According to HSE06, Co3MnO8 (space group P63mc) has a calculated band gap of 2.44 eV.